First-principles data

ωB97M-V/SMD//B3LYP-D4 with 12 explicit outer waters run on [CdCl(H₂O)₅]⁺(aq), octahedral, S = 0 finished: total outer-water charge (IAO) = 0.39 e
r2SCAN+rVV10 run on Y-doped antipolar orthorhombic Pbca ZrO₂ with 6.25% Y on the cation sites and 1.56% charge-compensating O vacancies on the O sites, ε_xx = ε_yy = -1% referred to the polar phase's (001) plane, this phase's own lowest-energy orientation, one SQS realization, Zr₃₀Y₂O₆₃ (remark: not checked against measurements) finished: shortest lattice parameter of the pseudocubic cell = 5.026 Å, intermediate-length cell edge in the pseudocubic setting = 5.136 Å, longest pseudocubic lattice parameter = 5.228 Å
rev-vdW-DF2 run on splitting of adsorbed N₂ into 2 adsorbed nitrogen atoms on the silicon-terminated (112) face of tetragonal MoSi₂ already carrying 9.7 nitrogen atoms per square nanometer, surface cell area 1.24 nm² (remark: this method missed its lab check on clean surfaces' barriers; the layer has a lower arrangement that the search missed; the surface itself rearranges; may include a further rebuilding of the surface) finished: E_a,app (from the gas-phase reactant) = 0.70 eV, E_TS(covered) − E_TS(clean), both relative to the gas phase = -0.21 eV
HSE06 on r2SCAN geometries run on amorphous phase of In-Ga-Zn-O with 1:2:1 cation stoichiometry, O atom (bonded to 1 Ga and 2 Zn; 3.36 Å from the defect) at an O vacancy holding one H (charge +1; as H on metal; the missing O was bonded to 1 Ga and 3 Zn; nearest metals Zn at 1.7 Å, Zn at 1.9 Å, Zn at 2.1 Å, Ga at 2.7 Å and In at 3.5 Å) (remark: such values missed their lab check; a learned potential made the glass) finished: NQCC C_Q for ¹⁷O = 3.47 MHz
transition-state theory on optB88-vdW//r2SCAN+rVV10 run on clean (0001) surface of ruthenium, RuO4 adsorbed on a full inhibitor layer of butanethiol (bound by BuSH → C4H9S* + ½ H2; 5.7 per nm²), 1.57 nm² supercell (remark: not checked against measurements; each molecule is taken to wait as the bound ion; it binds more strongly between the inhibitors; the adsorbed precursor is ionized, so this holds only at about one per cell; with estimated vibrations) finished: molecular desorption activation energy from the local Arrhenius slope at 250 °C = 1.08 eV, decadic logarithm of the molecular desorption rate constant in s⁻¹ at 150 °C = 2.5, decadic logarithm of the molecular desorption rate constant in s⁻¹ at 250 °C = 5.0, decadic logarithm of the molecular desorption rate constant in s⁻¹ at 350 °C = 6.7
optB88-vdW//rev-vdW-DF2 run on breakup of surface-bound O₂ into 2 adsorbed O on NbSi₂(101̄2) terminated by Si (remark: the same calculation in rev-vdW-DF2 missed its lab check; it probably has a faster way to split; no saddle, as the path falls straight to the products; the top lies below the separated reactants or products) finished: energy barrier of the proposed pathway from the adsorbed reactant = -0.08 eV, apparent barrier along the proposed path, referenced to the gas-phase reactant = -2.80 eV
r2SCAN on HSE06 geometries run on beta-Ga2O3 in C2/m, interstitial C, charge +3, spin 1/2, about Cs symmetry, nucleus: Ga with 4 O at 1.79 to 1.97 Å, 2.4 Å from the atom with the most spin, mean of 2 alike (remark: this charge is never the stable one; the isotropic part lacks core polarization; in a test radical the isotropic part was over 25% off the all-electron value) finished: isotropic hyperfine parameter a(⁶⁹Ga) = -46.7 MHz, anisotropic part (A∥ − a_iso)/2 of the ⁶⁹Ga hyperfine interaction = 3.63 MHz
PBEsol on HSE06 geometries run on wurtzite zinc oxide in P6₃mc, #186, missing Zn atom adjacent to Mg on the Zn site, charge +1, spin 3/2, about Cs symmetry, nucleus: O with 3 Zn at 2.00 to 2.01 Å, with the most spin, mean of 2 alike finished: ¹⁷O isotropic hyperfine coupling constant = -5.89 MHz, anisotropic ¹⁷O hyperfine coupling constant b (A∥ = a + 2b) = -17.8 MHz, C_Q(¹⁷O) = -2.52 MHz, N↑ − N↓ in the atom's Voronoi cell = 0.431 electrons
unimolecular rate theory on PBE0-D3(BJ) run on gaseous RhH(CO)4, 10 Pa in 100 Pa N₂ (remark: the same calculation in ωB97M-V missed its lab check on main-group rates) finished: log10 of the upper-bound overall first-order rate of one-step unimolecular decomposition in s⁻¹ at 100 °C = 3.7, log10 of the upper-bound overall first-order rate of one-step unimolecular decomposition in s⁻¹ at 200 °C = 5.2, log10 of the upper-bound overall first-order rate of one-step unimolecular decomposition in s⁻¹ at 300 °C = 5.9, log10 of the upper-bound overall first-order rate of one-step unimolecular decomposition in s⁻¹ at 400 °C = 6.3
PBE0-D3(BJ) on r2SCAN+rVV10 geometries run on phosphosilicate glass with one P to eight Si (modelled as Si32P4O74), one H2O molecule, at one cell's lowest site, centred 2.3 Å from the nearest atom of the undisturbed glass, closest contact H to O 2.00 Å (remark: not checked against measurements; the glass is a bond-switching model) finished: solution energy (relative to the free gas, negative if bound) = -0.52 eV
LAK run on Pd₃TlH (palladium thallium hydride) in Pm3̄m, #221, cell and coordinates from the r²SCAN meta-GGA finished: ρ₀λ figure of merit in the constant-mean-free-path approximation = 49.9 ×10⁻¹⁶ Ω m²
HSE06 run on MoCoB (molybdenum cobalt boride) in Pnma, #62, r²SCAN meta-GGA geometry, axes labelled c, a, b from longest to shortest finished: ballistic conductance per unit area across the (001) plane = 0.193 ×10¹⁵ S/m², ballistic conductance per unit area across the (100) plane = 0.204 ×10¹⁵ S/m², ballistic conductance per unit area across the (010) plane = 0.256 ×10¹⁵ S/m², ballistic conductance per unit area across the (110) plane = 0.245 ×10¹⁵ S/m², ballistic conductance per unit area across the (101) plane = 0.200 ×10¹⁵ S/m², ballistic conductance per unit area across the (011) plane = 0.254 ×10¹⁵ S/m²
HSE06//r2SCAN+rVV10 run on Si(111) terminated with 1 ML Cl (one per top Si atom) and carrying an extra 5.2 Cl/nm², 1.15 nm² surface cell (remark: a rebuilt layer, which a real surface needn't reach; r2SCAN+rVV10 missed its lab check on level shifts) finished: highest occupied energy level in the top half of the slab with respect to vacuum = -6.54 eV, local LUMO energy in the slab's upper half (vacuum level as zero) = -4.86 eV
r²SCAN run on amorphous In-Zn oxide (In:Zn = 2:1), nearest metal to an H on metal at interstitial H (charge -1) (remark: such values missed their lab check, which had only other elements; a learned potential made the glass; some sites aren't minima in HSE06; most sites probably have a lower form) finished: average magnitude of C_Q = e²qQ/h for ¹¹⁵In over 4 sites where the species is In = 280 MHz, unsigned quadrupolar coupling C_Q of the ¹¹⁵In nucleus, lowest value among 4 sites where the species is In = 225 MHz, highest absolute value of C_Q(¹¹⁵In) across 4 sites occupied by indium = 374 MHz, ¹¹⁵In C_Q magnitude std. dev. (1σ, 4 In sites) = 66 MHz
PBE0-D3(BJ) on r2SCAN+rVV10 geometries run on amorphous HfO₂ network, reaction Hf-O + HCl → Hf-Cl + H-O of one molecule with one Hf-O bond, one bond selected for low E_TS, r = 2.21 Å, CN(attacked Hf) = 7 O, CN(leaving O) = 3 Hf, θ(Hf–O–Hf) = 93° and 122° relative to the bond (remark: a learned potential made the glass; the molecule falls apart with no barrier; the attacked bond doesn't fully break) finished: computed supercell band gap at Γ in the product state = 5.91 eV
rev-vdW-DF2 run on elementary step Co(CH₂CHCH₂)(CO)* → Co(CO)* + CH₂CHCH₂* on CoSi(100) with mixed Co/Si termination (remark: this method missed its lab check; the saddle has no imaginary mode on a rigid slab) finished: intrinsic activation energy of the surface step, from the adsorbed reactant = 1.03 eV
HSE06-D3(BJ)//r2SCAN+rVV10 run on Si₀.₅Ge₀.₅(100)-(2×1) with one H per dimer atom, etch step (*Ge)2(*SiH)GeH + HF(g) + HF(g) → (*Ge)2(*SiH)GeF + HF(g) + H2(g) (HF replacing H, with a second HF as the proton's relay), 1.22 nm² surface cell (remark: r2SCAN+rVV10 missed its lab check on barriers; one random arrangement of the alloy) finished: energy barrier from the adsorbed state = 1.21 eV, ΔE_TS (relative to the separated reactants) = 0.72 eV, energy barrier of the back reaction from an intermediate = 1.49 eV
rev-vdW-DF2//r2SCAN+rVV10 run on benzotriazole adsorbed on hydroxylated α-Al2O3(0001), with 15.3 bridging OH per nm², undissociated, 0.73 molecules/nm² (remark: not checked against measurements) finished: E_ads (negative for stable adsorption) = -0.94 eV
r2SCAN+rVV10 on rescaled rev-vdW-DF2 geometries run on substitutional B on the Si site 3.5 Å below the Ni-terminated δ-Ni₂Si(100) surface, lattice constants ordered b < a < c (remark: the same calculation in rev-vdW-DF2 missed its lab check on pure metals; the clean slab may be magnetic) finished: substitutional incorporation energy (B source: gaseous BH₃ minus 3/2 H₂, Si sink: crystalline Si) = 0.25 eV
rev-vdW-DF2 on r2SCAN+rVV10 geometries run on amorphous SiOₓ with x = 1.75 (modelled as Si40O70), one H2 molecule, at one cell's bottleneck, in a ring of 10 Si and 9 O atoms, centred 2.15 Å from the nearest atom of the undisturbed glass, closest contact H to O 2.30 Å (remark: not checked against measurements; the glass is a bond-switching model) finished: permeation barrier (highest point on the lowest-barrier path through the glass, relative to the free gas) = 0.45 eV, diffusion activation energy E_D (maximum along the most favourable pathway through the glass, measured from the most stable site) = 0.60 eV
LC-ωPBE-D3(BJ)/SMD//B3LYP-D4 with no outer waters run on the aqueous equilibrium [Sn(H2O)5]²⁺ + CH2N5⁻ ⇌ [Sn(CH3N5)(OH)(H2O)2]⁺ + 2 H2O, ligand, in any protonation state: 5-aminotetrazolate (remark: the same calculation in ωB97M-V/SMD missed its lab check; the method's mean absolute error on like measurements is 8.8 log units) finished: log₁₀ K_bind (25 °C) = 14.1
optB88-vdW//rev-vdW-DF2 run on reaction Al(CH3CH(CH2)CH3)2* + ScCp2Cl* → Al(CH3CH(CH2)CH3)2Cl* + ScCp2* on Al/Sc-terminated Al3Sc(111) (remark: this method puts whole depositions too far uphill) finished: Δ_rE for separately adsorbed species = 0.16 eV
r2SCAN-D4//ωB97X-D3(BJ) run on electron-attachment-induced cleavage of vapor-phase CBr₂I into neutral CBrI and the atomic bromine anion (remark: not checked against measurements) finished: thermochemical threshold at 0 K = -0.80 eV
transition-state theory on ωB97M-V//r2SCAN+rVV10 run on a-SiO₂ slab with 4.1 surface OH per nm², (cyclopentadienyl)tris(dimethylamido)hafnium adsorbed on a full inhibitor layer of HCOOH (bound by HCOOH + OH* → CHO2* + H2O; 4.1 per nm²), less one molecule per cell,, 1.45 nm² supercell (remark: not checked against measurements; one patch of a glass that a learned potential made; the slab has a lower form; with estimated vibrations) finished: molecular desorption activation energy from the local Arrhenius slope at 250 °C = 1.04 eV, decadic logarithm of the molecular desorption rate constant in s⁻¹ at 150 °C = 6.7, decadic logarithm of the molecular desorption rate constant in s⁻¹ at 250 °C = 9.1, decadic logarithm of the molecular desorption rate constant in s⁻¹ at 350 °C = 10.7
optB88-vdW//r2SCAN+rVV10 run on bare Mo(110), reaction Hf(OiPr)4 → Hf(OiPr)3* + OiPr* (Hf(OiPr)4 = tetraisopropoxohafnium), 1.54 nm² cell (remark: not checked against measurements) finished: E(adsorbed products) − E(separated reactants), with the surface annealed = -3.64 eV
rev-vdW-DF2 run on reaction SiF* → F* + Si* on Si-terminated MnP-type RhSi(011) (axes b < a < c) (remark: this method missed its lab check) finished: intrinsic activation energy of the surface step, from the adsorbed reactant = 0.62 eV
rev-vdW-DF2 run on solid Al2(C12H18N2O2)(Me)4 (C12H18N2O2 has SMILES CC([O-])=CC(C)=NCCN=C(C)C=C(C)[O-]), crystal of discrete molecules packed in P1̄, 1 f.u. in the primitive cell finished: shortest non-bonded Al...C distance between molecules = 4.18 Å
RPBE//rev-vdW-DF2 run on loss of one H atom from adsorbed CH₃ to the Al/Ni-terminated NiAl(110) surface, leaving CH₂* and H* finished: intrinsic activation energy of the surface step, from the adsorbed reactant = 0.96 eV
PBEsol ΔSCF on r2SCAN+rVV10 geometries run on (111)-oriented CoSi₂ with a bare surface ending in the atomic planes Si, Co, Si, C atom (bonded to 3 H and N) of intact adsorbed MeNH2, at a coverage of 0.91/nm² (remark: its lab check passed, but had no case like this) finished: carbon 1s electron binding energy below the Fermi level after calibration against a single experimental peak = 286.16 eV
LAK on r2SCAN geometries run on amorphous phase of In-Ga-Zn-O with 1:3:6 cation stoichiometry, Zn atom (bonded to 3 O at 1.85 to 1.93 Å), defect-free, melt-quenched sample 2 (remark: such values missed their lab check; a learned potential made the glass) finished: ⁶⁷Zn NMR quadrupolar coupling parameter C_Q = 56.0 MHz
LAK ΔSCF on r2SCAN geometries run on melt-quenched amorphous InGaZnO₄ (quench rate 3 K/ps), O atom (neighbours Zn at 1.91 Å (which has 4 O), Zn at 1.93 Å (5 O), In at 2.10 Å (5 O); 3.64 Å from the defect) at an O vacancy holding one H (charge +1; as H on metal; the missing O was bonded to 2 In, 1 Ga and 1 Zn; nearest metals In at 2.1 Å, Zn at 2.2 Å, Ga at 2.2 Å, In at 2.8 Å and Ga at 3.3 Å) (remark: not checked against measurements; a learned potential made the glass; includes a lasting rearrangement of the glass; without the cell's charged background, about 0.2 eV higher per unit of positive charge) finished: O 1s chemical shift in binding energy, referenced to the average of all O sites in the defect-free film = -1.21 eV
HSE06 on r2SCAN geometries run on amorphous phase of In-Ga-Zn-O with 4:1:1 cation stoichiometry, In atom (neighbours O at 2.06, 2.11, 2.13, 2.23 and 2.25 Å; nearest metal In at 3.11 Å; 4.75 Å from the defect) at an O vacancy (charge +1; the missing O was bonded to 2 In and 1 Ga; nearest metals In at 1.5 Å, Ga at 2.6 Å, In at 2.7 Å, Zn at 3.2 Å and In at 4.7 Å) (remark: not checked against measurements; a learned potential made the glass; this method's Ga and In couplings were 30 to 70% too small in two measured radicals; the isotropic part lacks core polarization; this form is never the stable one in HSE06) finished: isotropic hyperfine parameter a for In-115 = 37.5 MHz, ¹¹⁵In hyperfine coupling tensor principal component (smallest in magnitude) = 36.2 MHz, principal hyperfine parameter A_ii of ¹¹⁵In (second largest in magnitude) = 36.4 MHz, principal hyperfine parameter A_ii of ¹¹⁵In (largest in magnitude) = 39.9 MHz